Calculated properties

Task: estimate the PBEsol on r2SCAN geometries result for Al on W's site (in the electrode's outer plane; nearest its centre are Al at 0.0 Å, O at 1.9 Å and W at 2.7 Å) in a stack of W(110)/a-Al2O3/W(110) stack with 6.2 extra O atoms per nm² (remark: atoms' shifts narrowly missed their lab check; one small model of the interface; the stack has a lower, rebuilt form; includes a wider rearrangement of the stack).
Answer: initial-state O 1s binding-energy shift caused by the defect (one atom 1.9 Å from the defect's centre) -0.19 eV, initial-state W 4f binding-energy shift caused by the defect (mean over 2 atoms 2.7 Å from the defect's centre, the lower in value of 2 sorts there) -0.11 eV, initial-state W 4f binding-energy shift caused by the defect (one atom 2.7 Å from the defect's centre, the higher in value of 2 sorts there) -0.03 eV, initial-state W 4f binding-energy shift caused by the defect (mean over 2 atoms 2.8 Å from the defect's centre, the lower in value of 2 sorts there) -0.09 eV, initial-state W 4f binding-energy shift caused by the defect (one atom 2.8 Å from the defect's centre, the higher in value of 2 sorts there) 0.23 eV and initial-state Al 2p binding-energy shift caused by the defect (one atom 3.1 Å from the defect's centre) -0.53 eV

Task: estimate the PBEsol on HSE06 geometries result for a Si dangling bond (backed by three Si, a model of the Pb1 centre) with added SH (charge 0; 0.4 Å into the amorphous SiO2 from the interface; nearest its centre are S at 0.8 Å, H at 1.2 Å and Si at 1.6 Å) in a stack of SiO2 on Si(001) (remark: atoms' shifts narrowly missed their lab check; one small model of the interface).
Answer: initial-state O 1s binding-energy shift caused by the defect (one atom 4.3 Å from the defect's centre) 0.00 eV, initial-state O 1s binding-energy shift caused by the defect (one atom 4.4 Å from the defect's centre, the lower in value of 2 sorts there) 0.02 eV, initial-state O 1s binding-energy shift caused by the defect (one atom 4.4 Å from the defect's centre, the higher in value of 2 sorts there) 0.08 eV, initial-state Si 2p binding-energy shift caused by the defect (one atom 4.5 Å from the defect's centre) 0.07 eV and initial-state Si 2p binding-energy shift caused by the defect (one atom 4.9 Å from the defect's centre) 0.01 eV

Task: estimate the PBEsol on HSE06 geometries result for an O vacancy with added N (charge -1; 0.1 Å into the Si0.5Ge0.5 from the interface; nearest its centre are N at 0.0 Å, Si at 1.6 Å and Si at 1.6 Å) in a stack of film of SiO2 on (001) Si0.5Ge0.5 fully strained to Si (remark: atoms' shifts narrowly missed their lab check; one small model of the interface; the alloy is an ordered stand-in; includes a wider rearrangement of the stack; atoms move off their sites).
Answer: initial-state O 1s binding-energy shift caused by the defect (one atom 3.3 Å from the defect's centre) -0.33 eV, initial-state Ge 2p binding-energy shift caused by the defect (one atom 3.3 Å from the defect's centre) -0.48 eV, initial-state Si 2p binding-energy shift caused by the defect (one atom 3.4 Å from the defect's centre) -0.37 eV, initial-state Ge 2p binding-energy shift caused by the defect (one atom 3.5 Å from the defect's centre) -0.08 eV, initial-state Si 2p binding-energy shift caused by the defect (one atom 3.9 Å from the defect's centre, the lower in value of 2 sorts there) -0.22 eV and initial-state Si 2p binding-energy shift caused by the defect (one atom 3.9 Å from the defect's centre, the higher in value of 2 sorts there) -0.14 eV

Task: estimate the PBEsol on HSE06 geometries result for an O vacancy (charge 0; 0.8 Å into the amorphous Al2O3 from the interface at the Ga face (0001) of Al0.25Ga0.75N; nearest its centre are Al at 1.5 Å, Ga at 1.5 Å and Al at 2.1 Å) in a stack of Al0.25Ga0.75N(0001)–Al2O3 interface structure (remark: atoms' shifts narrowly missed their lab check; one small model of the interface; the glass has partly ordered).
Answer: initial-state O 1s binding-energy shift caused by the defect (one atom 2.7 Å from the defect's centre, the higher in value of 2 sorts there) 0.30 eV, initial-state N 1s binding-energy shift caused by the defect (one atom 2.7 Å from the defect's centre) -0.18 eV, initial-state O 1s binding-energy shift caused by the defect (one atom 2.9 Å from the defect's centre, the lower in value of 2 sorts there) 0.04 eV, initial-state O 1s binding-energy shift caused by the defect (one atom 2.9 Å from the defect's centre, the higher in value of 2 sorts there) 0.18 eV, initial-state Al 2p binding-energy shift caused by the defect (one atom 3.1 Å from the defect's centre) 0.23 eV and initial-state N 1s binding-energy shift caused by the defect (one atom 3.1 Å from the defect's centre, the lower in value of 2 sorts there) -0.23 eV

Q: What does PBEsol on HSE06 geometries give for an O vacancy with added 2 H (charge +2; 1.2 Å into the amorphous Al2O3 from the interface; nearest its centre are H at 1.5 Å, Al at 1.9 Å and O at 2.0 Å) in a stack of amorphous Al2O3 on amorphous InGaZn4O7 (remark: atoms' shifts narrowly missed their lab check; one small model of the interface; includes a wider rearrangement of the stack)?
A: The initial-state O 1s binding-energy shift caused by the defect (one atom 4.9 Å from the defect's centre) is 0.38 eV.

Q: What does PBEsol on HSE06 geometries give for an O vacancy with added H (charge +1; 1.0 Å into the β-Ga2O3 from the interface; nearest its centre are H at 0.0 Å, Ga at 1.7 Å and Ga at 1.7 Å) in a stack of amorphous Al2O3 on (-201) β-Ga2O3 (remark: atoms' shifts narrowly missed their lab check; one small model of the interface; the glass has partly ordered)?
A: The initial-state O 1s binding-energy shift caused by the defect (one atom 2.9 Å from the defect's centre) is 0.36 eV, the initial-state O 1s binding-energy shift caused by the defect (mean over 2 atoms 3.0 Å from the defect's centre) is 0.41 eV, the initial-state O 1s binding-energy shift caused by the defect (mean over 2 atoms 3.1 Å from the defect's centre) is 0.52 eV and the initial-state Al 2p binding-energy shift caused by the defect (one atom 3.2 Å from the defect's centre) is 0.23 eV.

Task: estimate the PBEsol on HSE06 geometries result for an O vacancy (charge 0; 4.1 Å into the amorphous InGa3Zn2O8 from the interface; nearest its centre are In at 1.8 Å, In at 1.9 Å and O at 2.4 Å) in a stack of amorphous HfO2 on amorphous InGa3Zn2O8 (remark: atoms' shifts narrowly missed their lab check; one small model of the interface; includes a wider rearrangement of the stack).
Answer: initial-state O 1s binding-energy shift caused by the defect (one atom 2.9 Å from the defect's centre, the highest in value of 3 sorts there) 0.13 eV, initial-state O 1s binding-energy shift caused by the defect (one atom 3.1 Å from the defect's centre, the lower in value of 2 sorts there) -0.31 eV, initial-state O 1s binding-energy shift caused by the defect (one atom 3.1 Å from the defect's centre, the higher in value of 2 sorts there) 0.02 eV, initial-state Zn 2p binding-energy shift caused by the defect (one atom 3.2 Å from the defect's centre) 0.00 eV, initial-state O 1s binding-energy shift caused by the defect (one atom 3.2 Å from the defect's centre) -0.04 eV and initial-state Ga 2p binding-energy shift caused by the defect (one atom 3.3 Å from the defect's centre) -0.05 eV

Task: estimate the PBEsol on HSE06 geometries result for interstitial H (charge +1; 0.4 Å into the orthorhombic Hf0.5Zr0.5O2 from the interface; nearest its centre are H at 0.0 Å, O at 1.0 Å and O at 2.1 Å) in a stack of Hf0.5Zr0.5O2 (orthorhombic, (100) orientation) on SiO2 (amorphous) (remark: atoms' shifts narrowly missed their lab check; one small model of the interface; the alloy is an ordered stand-in).
Answer: initial-state O 1s binding-energy shift caused by the defect (one atom 1.0 Å from the defect's centre) 1.28 eV, initial-state O 1s binding-energy shift caused by the defect (one atom 2.1 Å from the defect's centre) 0.37 eV, initial-state O 1s binding-energy shift caused by the defect (one atom 2.2 Å from the defect's centre) 0.24 eV, initial-state O 1s binding-energy shift caused by the defect (one atom 2.3 Å from the defect's centre) 0.29 eV, initial-state Zr 3d binding-energy shift caused by the defect (one atom 2.6 Å from the defect's centre) 0.40 eV and initial-state Hf 4f binding-energy shift caused by the defect (one atom 2.7 Å from the defect's centre) 0.24 eV